Computed values

| Crystal | Space group | System | Functional | Remark | Result |
|---|---|---|---|---|---|
| InGaZnO4 (amorphous, quench rate = 270 K/ps) | - | O atom (bonded to 2 In and 2 Zn; 3.87 Å from the defect) at interstitial H (charge +1; as a hydroxyl; nearest metals Ga at 2.3 Å, Zn at 2.5 Å, Zn at 2.7 Å, In at 2.8 Å and In at 3.5 Å) | r2SCAN | such values missed their lab check; a learned potential made the glass; includes a lasting rearrangement of the glass | oxygen-17 quadrupolar coupling C_Q -1.89 MHz; η (EFG) 0.11 |
| monoclinic ordered In0.125Al0.875N | No. 8 | substitutional Bi impurity at the In site, chemically ordered alloy | DD-RSH-CAM | spin-orbit coupling matters here, and is left out; a charge may not be stable | (0/−1) acceptor level above the valence band 5.14 eV; (0/−1) acceptor level below the conduction band 0.08 eV |
| carbon-doped oxide (SiCOH) with two CH3 for every three Si (amorphous Si27C18O45H54 model) | - | reaction Si-O + H2O → Si-OH + H-O of one molecule with one Si-O bond, single typical site: bond length 1.62 Å, Si under attack with 3 O and 1 C neighbors, departing O with 2 Si neighbors and a bond angle of 150° | transition-state theory on r2SCAN+rVV10 | not checked against measurements; the glass is a bond-switching model; rough, as the saddle's unstable mode wasn't resolved; no tunnelling or back reaction | common logarithm of the preexponential factor A in s⁻¹ (T = 900 °C, zero-point contribution included) 12.0 |
| CuAl2 | I4/mcm | Ni on Al's site | PBEsol on r2SCAN geometries | not checked against measurements | Ni impurity formation energy, referenced to bulk Ni and bulk Al 0.30 eV |
| amorphous In-Zn oxide (In:Zn = 1:1) | - | O atom (bonded to 4 In; 2.57 Å from the defect) at an O vacancy holding one H (charge +1; as H on metal; the missing O was bonded to 3 In and 1 Zn; nearest metals Zn at 2.0 Å, In at 2.2 Å, In at 2.2 Å, In at 2.7 Å and Zn at 3.3 Å) | HSE06 on r2SCAN geometries | such values missed their lab check; a learned potential made the glass | oxygen-17 quadrupolar coupling C_Q 2.80 MHz |
| Mg-Ti co-doped wurtzite AlN with 16.7% Mg and 16.7% Ti on the cation sites | - | single-domain, fully relaxed Al32Mg8Ti8N48 supercell, one special quasi-random structure | PBEsol | not checked against measurements | piezoelectric tensor component e33 1.98 C/m²; piezoelectric tensor component e31 -0.63 C/m²; piezoelectric tensor component e15 -0.25 C/m²; e31,eff of a substrate-clamped thin film -1.63 C/m² |
| interstitial nitrogen in a monoclinic HfO2(010) stack between W(110) electrodes | - | 1.3 Å from the terminating plane of the electrode at interface 1, density per area 9.4×10¹³ cm⁻² | HSE06 | one site in one model; only its sign was checked against measurements | electron barrier shift (positive for an increase in effective work function) 0.11 eV |
| InAs | F-43m | Te on As's site at the antiphase boundary on (110), after sliding sideways from the ideal structure, charge +1 | r2SCAN | not checked against measurements | segregation energy at the site closest to the fault plane (negative = bound) 0.245 eV; minimum segregation energy among sites near the fault, negative if attractive 0.000 eV |